| Compound | Case | Method | Remark | Initial-state ΔBE(O 1s) vs. the O mean in the defect-free film [eV] |
|---|---|---|---|---|
| low-density a-InGaZnO4 (ρ = 4.75 g/cm³) | O atom (neighbours Zn at 1.87 Å (which has 3 O), In at 2.09 Å (5 O), In at 2.10 Å (5 O)), undefected host, quenched structure no. 4 | r²SCAN | not checked against measurements; a learned potential made the glass | 0.09 |